Simulation summary

Q: What does DFT-r2SCAN give for a neutral C vacancy (next to 3 Ti and 3 Zr) in Zr2WTi2C5 (R3m) (40-atom cell, from the pure elements)?
A: The E_form is 1.45 eV.

Task: estimate the DFT-r2SCAN result for Va_Al⁰ (site 2 of 2) in Al3MnV12 (Pmmm) (32-atom cell, from the pure elements).
Answer: E_form 3.99 eV

Task: estimate the r2SCAN+SOC result for v_Al⁰ in Al2Ru3Nb (P4/mmm) (24-atom cell, from the pure elements).
Answer: E_form 4.51 eV

Q: What does r2SCAN+D3(BJ)-ATM give for Ar_i⁰ in ZnCu2GeS2Se2 (Fmm2) (40-atom cell, from the pure elements) (remark: doubtful: it includes the strain energy of another functional's geometry)?
A: The E_form is 3.71 eV.

Task: estimate the r2SCAN+SOC result for a neutral Mo vacancy (8-fold site) in Nb5Mo4Cu (P4/mmm) (40-atom cell, from the pure elements) (remark: doubtful: it includes the strain energy of another functional's geometry).
Answer: E_form 3.05 eV

Task: estimate the DFT-r2SCAN result for v_Hf⁰ (site 2 of 2) in PtHf3Se8 (P-3m1) (36-atom cell, from the pure elements) (remark: doubtful: it includes the strain energy of another functional's geometry).
Answer: E_form 8.12 eV

Q: What does DFT-PBEsol give for a neutral Co vacancy (site 1 of 3) in Co6NiSi7 (C2/m) (28-atom cell, from the pure elements)?
A: The E_form is 0.90 eV.

Q: What does DFT (LDA) give for v_As⁰ (site 3 of 4) in Ga3In3P2As4 (P1) (24-atom cell, from the pure elements) (remark: doubtful: it includes the strain energy of another functional's geometry)?
A: The E_form is 2.24 eV.

Q: What does BEEF-vdW give for Os_i⁰ in OsRuTe4 (P2/m) (24-atom cell, from the pure elements) (remark: doubtful: it includes the strain energy of another functional's geometry)?
A: The E_form is 3.31 eV.

Task: estimate the vdW-DF2 result for He_i⁰ in Ga5InSr5 (P-6m2) (33-atom cell, from the pure elements) (remark: doubtful: it includes the strain energy of another functional's geometry).
Answer: E_form 1.41 eV

Q: What does DFT-HSE06 give for Mo_Ta⁰ (next to 6 Se) in MoTaSe3Te (Pmm2) (24-atom cell, from the pure elements) (remark: doubtful: it includes the strain energy of another functional's geometry)?
A: The E_form is 0.74 eV.

Task: estimate the DFT-PBEsol result for v_In⁰ (site 1 of 2) in In2Ni3Co3 (Amm2) (32-atom cell, from the pure elements).
Answer: E_form 2.60 eV

Task: estimate the WC result for a neutral Sr vacancy in SrPb3Te4 (Cmmm) (32-atom cell, from the pure elements) (remark: doubtful: it includes the strain energy of another functional's geometry).
Answer: E_form 5.50 eV

Task: estimate the PET-MAD-S 1.6 (machine-learned potential) result for v_Te⁰ (site 7 of 9) in In2BiSb3Te9 (P1) (30-atom cell, from the pure elements) (remark: doubtful: it includes the strain energy of another functional's geometry).
Answer: E_form 1.35 eV

Task: estimate the SCAN result for a neutral S-on-Ti antisite in a sheet of TiS3 (32-atom cell, Ti-rich) (remark: doubtful: it includes the strain energy of another functional's geometry).
Answer: E_form 8.62 eV

Q: What does rVV10 give for v_Nb⁰ in NbOBr3 (P-42_1m) (40-atom cell, from the pure elements)?
A: The E_form is 8.68 eV.

Q: What does MS-B86bl give for v_In⁰ in In2CuLiSe4 (I-42m) (32-atom cell, from the pure elements) (remark: doubtful: it includes the strain energy of another functional's geometry)?
A: The E_form is 3.36 eV.

Task: estimate the GAM result for Cd_Zr⁰ in Cd3Zr (Pm-3m) (32-atom cell, Cd-rich) (remark: doubtful: it includes the strain energy of another functional's geometry).
Answer: E_form 0.65 eV

Task: estimate the DFT-r2SCAN result for v_Rh⁰ (site 2 of 4) in ordered Sr0.75Ca0.25Rh2 (Cm) (36-atom cell, from the pure elements).
Answer: E_form 1.09 eV

Q: What does PET-OMat-S (machine-learned potential) give for v_Ga⁰ in GaNb3C (Cmcm) (30-atom cell, from the pure elements)?
A: The E_form is 2.73 eV.

Task: estimate the DFT-PBEsol result for a neutral Hf vacancy in HfZr3Co4 (Pmmm) (32-atom cell, from the pure elements).
Answer: E_form 1.46 eV

Task: estimate the DFT-PBEsol result for a neutral Mo vacancy (site 3 of 5) in WMo5Ir4Pt2 (Pmm2) (48-atom cell, from the pure elements).
Answer: E_form 3.62 eV

Q: What does DFT-r2SCAN give for H_i⁰ in CoRhZr4 (I422) (24-atom cell, from the pure elements)?
A: The E_form is -0.80 eV.

Task: estimate the BLYP result for a neutral P vacancy (next to 3 Al and 1 Ga) in GaAl2P2As (Cm) (36-atom cell, from the pure elements) (remark: doubtful: it includes the strain energy of another functional's geometry).
Answer: E_form 3.69 eV

Q: What does DFT-HSE06 give for a neutral N vacancy (next to 6 Mo) in Ti2Mo6CN3 (C2) (36-atom cell, from the pure elements) (remark: doubtful: it includes the strain energy of another functional's geometry)?
A: The E_form is 1.72 eV.

Q: What does optB88-vdW give for v_N⁰ (next to 3 Ge and 1 Zn) in ZnGeN2 (R3m) (28-atom cell, from the pure elements) (remark: doubtful: it includes the strain energy of another functional's geometry)?
A: The E_form is 2.33 eV.

Q: What does DFT-PBEsol give for a neutral V vacancy in CaV2Ga4 (I4/mmm) (28-atom cell, from the pure elements) (remark: doubtful: the cells may be in different spin or electronic states, so their differences needn't come from the stated change)?
A: The E_form is 1.67 eV.

Q: What does PET-OMat-S (machine-learned potential) give for v_Rh⁰ (4-fold site) in Rh6MgSi4 (P-6m2) (33-atom cell, from the pure elements)?
A: The E_form is 1.79 eV.

Q: What does DFT (LDA) give for v_Cd⁰ in FeCd4OSe4 (I-4) (30-atom cell, from the pure elements) (remark: doubtful: it includes the strain energy of another functional's geometry)?
A: The E_form is 1.72 eV.

Task: estimate the DFT-PBEsol result for v_Ag⁰ in Al3Zn4AgBa2 (P-4m2) (40-atom cell, from the pure elements).
Answer: E_form 0.85 eV

Task: estimate the PET-OMat-S (machine-learned potential) result for a neutral Te vacancy in BeGaAlTe4 (I-4) (35-atom cell, from the pure elements).
Answer: E_form 2.24 eV

Q: What does optPBE-vdW give for v_In⁰ (site 3 of 5) in Ga2In5P5As2 (Imm2) (28-atom cell, from the pure elements) (remark: doubtful: it includes the strain energy of another functional's geometry)?
A: The E_form is 2.54 eV.